Calculated properties

We ran HSE06+SOC on conduction-band electrons in ZnCu₂GeTe₃S (Cm, #8) and found that its Seebeck coefficient (1e+18 cm⁻³ doping, 600 K) is -357 μV K⁻¹, its Seebeck coefficient (1e+19 cm⁻³ doping, 600 K) is -229 μV K⁻¹ and its Seebeck coefficient (1e+20 cm⁻³ doping, 600 K) is -110 μV K⁻¹.

When Cr₂Te₂BrCl (Pmm2, #25) (at a temperature of 300 K) is calculated with r2SCAN+rVV10, the median heat-carrier MFP is 42 nm, the median speed of heat-carrying phonons is 1.9 km s⁻¹ and the thermal-conductivity-weighted median phonon lifetime is 19 ps.

When orthorhombic CoMnSi (Pnma, #62) is calculated with r²SCAN, the 1D u_rms(Mn) at 0 K is 0.042 Å, the 1D u_rms(Co) at 0 K is 0.037 Å and the 1D u_rms(Si) at 0 K is 0.045 Å.

We ran r2SCAN+SOC on conduction-band electrons in argyrodite Li₆O₅PBr and found that its Seebeck coefficient (1e+18 cm⁻³ doping, 300 K) is -416 μV K⁻¹, its Seebeck coefficient (1e+19 cm⁻³ doping, 300 K) is -224 μV K⁻¹ and its Seebeck coefficient (1e+20 cm⁻³ doping, 300 K) is -75 μV K⁻¹.

When electrons in SrGaSbO (P63mc) is calculated with HSE06+SOC, the Seebeck coefficient (1e+18 cm⁻³ doping, 900 K) is -678 μV K⁻¹, the Seebeck coefficient (1e+19 cm⁻³ doping, 900 K) is -480 μV K⁻¹, the Seebeck coefficient (1e+20 cm⁻³ doping, 900 K) is -285 μV K⁻¹ and the Seebeck coefficient (1e+21 cm⁻³ doping, 900 K) is -114 μV K⁻¹.

We ran r²SCAN on AlInLa₂O₆ (P2₁/c, #14) and found that its max. polar LO freq. is 671 cm⁻¹.

When Be₂MgSe₃ (Cc, #9) (at a temperature of 600 K) is calculated with r²SCAN, the lattice thermal conductivity κL in the a direction is 8.9 W/m·K, the b-axis lattice thermal conductivity is 8.5 W/m·K and the κL,c is 8.7 W/m·K.

We ran r²SCAN on La2ZnTi3O10 (I-4m2) (remark: signs depend on the cell's orientation) and found that its piezoelectric stress coefficient e15 is 0.01 C/m² and its piezoelectric stress coefficient e31 is -0.04 C/m².

We ran r2SCAN+rVV10 on In2AlAsSe3 (Cm) (at 300 K) and found that its phononic part of the thermal conductivity is 4.7 W/m·K, its monoisotopic lattice thermal conductivity is 4.8 W/m·K, its lattice thermal conductivity including grain-boundary scattering (100 nm grains) is 3.0 W/m·K, its thermal diffusivity of the lattice is 3.3 mm²/s, its isochoric heat capacity per unit volume is 1.42 MJ/(m³ K) and its heat-capacity-weighted anharmonic linewidth (% of frequency) is 1.0.

When Sm2ThS5 (Pnma) (at 300 K) is calculated with r²SCAN, the lattice thermal conductivity κL in the a direction is 1.7 W/m·K, the b-axis lattice thermal conductivity is 2.2 W/m·K and the κL,c is 2.0 W/m·K.

We ran r²SCAN on neodymium oxyfluoride (NdOF) (Pnma, #62) (at a temperature of 300 K) and found that its lattice thermal conductivity κL in the a direction is 1.9 W/m·K, its b-axis lattice thermal conductivity is 2.5 W/m·K and its κL,c is 2.5 W/m·K.

When Ca2Co3O8 (P-1) (at 300 K) is calculated with r2SCAN+U, the median heat-carrier MFP is 64 nm, the median speed of heat-carrying phonons is 3.9 km s⁻¹ and the thermal-conductivity-weighted median phonon lifetime is 14 ps.

We ran HSE06 on Y₃RbF₁₀ (Fm-3m, #225) and found that its ε∞ is 2.30, its optical refractive index is 1.52, its birefringence is 0.000, its R (below Eg) is 0.042 and its αel is 14.1 Å³ per formula unit.

When TiAgF₅ (C2/c, #15) is calculated with r²SCAN (remark: without LO-TO splitting), the highest phonon wavenumber at q = 0 (without LO–TO splitting) is 635 cm⁻¹.

We ran r2SCAN+SOC on conduction-band electrons in rhodium diarsenide (RhAs₂) (P2₁/c, #14) (remark: The undoped crystal's own electrons and holes change the coefficient by 10 μV/K or more up to 10¹⁹ per cm³ at 600 K and up to 10²⁰ at 900 K, and the second set's often at heavier doping and lower temperature too. Those values, of which some even have their sign reversed, hang on the gap, and on giving electrons and holes the same relaxation time. r2SCAN usually makes a gap too narrow. HSE06 gives these bands a gap of 0.68 eV) and found that its Seebeck coefficient (1e+18 cm⁻³ doping, 300 K) is -486 μV K⁻¹, its Seebeck coefficient (1e+19 cm⁻³ doping, 300 K) is -303 μV K⁻¹, its Seebeck coefficient (1e+20 cm⁻³ doping, 300 K) is -186 μV K⁻¹ and its Seebeck coefficient (1e+21 cm⁻³ doping, 300 K) is -107 μV K⁻¹.

We ran r²SCAN on Gd2O2Te (I4/mmm) (remark: without LO-TO splitting) and found that its highest phonon wavenumber at q = 0 (without LO–TO splitting) is 491 cm⁻¹.

We ran r²SCAN on Ga₂MgTeO₆ (C2/c, #15) (at a temperature of 300 K) and found that its third- to second-order force ratio F3/F2 in percent at classical thermal displacements is 16, its four-phonon scattering as a percentage of all scattering of heat-carrying phonons is 4 and its off-diagonal contribution to lattice thermal conductivity in percent is 5.

When conduction-band electrons in ScBi₃O₆ (P2₁/c, #14) is calculated with HSE06+SOC, the Seebeck coefficient (1e+18 cm⁻³ doping, 600 K) is -553 μV K⁻¹, the Seebeck coefficient (1e+19 cm⁻³ doping, 600 K) is -358 μV K⁻¹, the Seebeck coefficient (1e+20 cm⁻³ doping, 600 K) is -188 μV K⁻¹ and the Seebeck coefficient (1e+21 cm⁻³ doping, 600 K) is -115 μV K⁻¹.

We ran HSE06+SOC on conduction-band electrons in AlYTeO₆ (P-31c, #163) and found that its Seebeck coefficient (1e+18 cm⁻³ doping, 900 K) is -610 μV K⁻¹, its Seebeck coefficient (1e+19 cm⁻³ doping, 900 K) is -414 μV K⁻¹, its Seebeck coefficient (1e+20 cm⁻³ doping, 900 K) is -236 μV K⁻¹ and its Seebeck coefficient (1e+21 cm⁻³ doping, 900 K) is -118 μV K⁻¹.

We ran r²SCAN on BaMgPF (P4/nmm) (at 300 K) and found that its median vg of heat-carrying phonons along the direction of lowest κ is 2.0 km s⁻¹ and its median τph (heat carriers, lowest-κ direction) is 76 ps.

When Sm4O4Se3 (Amm2) is calculated with r2SCAN+SOC, the ni at 900 K is 4.9e+15 cm^-3.

When Na3MoO3F3 (R3) is calculated with r²SCAN, the cV(298 K) is 0.755 J/(g K).

We ran r2SCAN+rVV10 on In₂Ba₄Te₂S₅ (P4/mbm, #127) (remark: without LO-TO splitting) and found that its highest phonon wavenumber at q = 0 (without LO–TO splitting) is 357 cm⁻¹.

When scandium(III) sulfide (Sc₂S₃) (R-3, #148) is calculated with r²SCAN, the max. polar LO freq. is 407 cm⁻¹.